{"compound": "Ba2LuWO6", "space_group": "P4/mmm", "system": "+1% uniaxial strain along [100]", "method": "r2SCAN", "density of states N(E) averaged over approximately EF ± 0.2 eV [states/eV per atom]": 0.233, "ΔE vs. the undeformed cell [meV per atom]": 0.801, "uniaxial normal stress (compression negative) [GPa]": 2.138}